Calculated properties

formula	symmetry	case	theory	remark	result
beta-Si3N4	P63/m	interstitial Au, charge +1, no free-carrier scattering, 1e20 defects/cm³, averaged over directions	HSE06 (partly with r2SCAN force constants) + T-matrix and Boltzmann transport	the same calculation in r2SCAN missed its lab check on dopants that give free carriers; the defect's scattering is probably a little low; this method makes the pure crystal's conductivity far too high	lattice thermal conductivity at 300 K with defect scattering from force-constant changes only (defect mass neglected) 164 W/mK
single Cl-for-O substitution in an amorphous oxide with cation composition In:Ga:Zn = 2:1:2	-	at an O site originally bonded to Ga at 1.82 Å, In at 2.17 Å, In at 2.27 Å, In at 2.31 Å	HISS	a learned potential made the glass; not checked against measurements; one site in one model	Fermi level, counted upwards from the conduction band minimum, at which the ion takes two electrons and parts into a neutral O vacancy and a distant ion (charge +1) 0.42 eV
β-Ga2O3	C2/m, #12	K at the Ga position (K_{Ga}), charge -1, spin 1/2, on the Ga site with 6 O at a mean 2.00 Å, about C1 symmetry, nucleus: Ga with 6 O at 1.94 to 2.08 Å, 4.13 Å from the atom with the most spin	r2SCAN on HSE06 geometries	this charge is never the stable one	⁶⁹Ga quadrupole coupling constant 10.7 MHz; atomic spin population (Voronoi partitioning) 0.001 electrons
clean Ge(001)-(2×1)	-	reaction SiH2I2(g) → SiH2I* + I* (dissociative adsorption; the two halves go to facing atoms of two dimer rows) at whichever two nearby dimer atoms give the lowest path (bare Ge and bare Ge), 2.56 nm² cell	r2SCAN+rVV10	-	ZPE(adsorbed state before reaction) − ZPE(separated reactants) 0.00 eV; ΔE_ZPE of the product state, referenced to the separated reactants 0.01 eV
single W_ad on W-substituted Ta(110) (top-layer W atomic fraction 0.25)	-	-	r2SCAN+rVV10	not checked against measurements; the added element's arrangement is assumed	Ed (hopping, easiest direction) 1.467 eV
clean (111) surface of aluminum	-	band of the rock of CH3 bonded to N (the 3rd highest in wavenumber of 3 such; one mode per cell) at the reacting site before the step SiMe3* → SiMe2* + Me* (earlier: SiMe3(NMe2) dissociates at its bond to NMe2), 1.1 nm² cell	rev-vdW-DF2	not checked against measurements	per-cell infrared absorption intensity for light polarized normal to the surface 0.0 km/mol
acetic-acid-assisted wet-etch step in which water cleaves the Si-O bond of Si(OSiH3)3-OH, a cluster representing SiO2	-	3 further explicit waters, etchant at 1 mol/L, associative path	ωB97M-V/C-PCM//B3LYP-D4	this method missed its lab check	Gibbs energy of activation at 25 °C taken as the largest increase from the reactants or any preceding minimum 73.8 kJ mol⁻¹; log10(k_Eyring/s⁻¹) per bond at 25 °C with 1 mol/L etchant -0.1
zinc-blende SiC	-	Co at the Si position (Co_{Si}), net spin 1 μB at charge 0 and 2 μB at charge -1, in a metastable form at charge -1	HISS	such values missed their lab check	structural relaxation energy of the q = 0 state from the atomic positions of the q = -1 state 0.33 eV; Huang–Rhys S of the final charge state 0 after a vertical transition at the geometry of charge state -1 5.1; effective harmonic phonon energy of the q = 0 potential energy curve in the 0/-1 configuration coordinate diagram 56 meV; structural relaxation energy of the q = -1 state from the atomic positions of the q = 0 state 0.35 eV; Huang–Rhys S of the final charge state -1 after a vertical transition at the geometry of charge state 0 5.2; effective harmonic phonon energy of the q = -1 potential energy curve in the 0/-1 configuration coordinate diagram 60 meV
hexagonal Ru	P63/mmc, #194	substitutional Si-Si pair on Ru sites, 96-site supercell, 4.33 Å apart, on lattice sites 4.27 Å apart, sharing 3 host neighbours	RPBE on rescaled r2SCAN geometries	the same calculation in r2SCAN missed its lab check on indium's pairs in Cu and Ag; the interaction reaches far, so further shells and periodic images may matter	E_bind (> 0 attractive, < 0 repulsive) -0.289 eV
(10-10) α-quartz SiO2 bearing 7.6 vicinal OH groups per nm²	-	etch step (*O)2SiF2 + Cl2(g) → (*O)SiClF2 + *OCl (Cl2 breaking the Si-O back bond; once the site has reacted with 1 HF), 1.31 nm² cell	HSE06-D3(BJ)//r2SCAN+rVV10 with a CCSD(T) cluster correction	not checked against measurements	E_ads of the reactant (negative if bound) -0.33 eV; ΔE_rxn from isolated reactants to product 2.24 eV
amorphous Ga-Zn-O with Ga:Zn = 1:2	-	O atom (of a hydroxyl; neighbours Zn at 1.99 Å (which has 4 O), Zn at 2.01 Å (4 O), Zn at 2.03 Å (5 O); H at 0.985 Å; 0.99 Å from the defect) at interstitial H (charge +1; as a hydroxyl; nearest metals Zn at 2.4 Å, Zn at 2.4 Å, Zn at 2.4 Å, Ga at 2.6 Å and Zn at 2.8 Å), 1 eV broadening, energy scale calibrated to ZnO's measured peak	r2SCAN with half a core hole	not checked against measurements; a learned potential made the glass; includes a lasting rearrangement of the glass	O K-edge absorption cross section at the 1st of 2 peaks 1.13 Mb; O K-edge absorption cross section at the 2nd of 2 peaks 1.22 Mb
diffusion of the pair of substitutional Zr and a vacancy on Al sites along the Σ3 (112)[1-10] symmetric tilt grain boundary in L12 Al3Sc	-	-	RPBE	not checked against measurements	migration barrier Em, [1-10] direction 2.52 eV; migration barrier Em, [11-1] direction 2.46 eV; lowest-direction migration energy relative to bulk 1.44 eV; migration barrier in the easiest direction minus the bulk's, plus the segregation energy -0.54 eV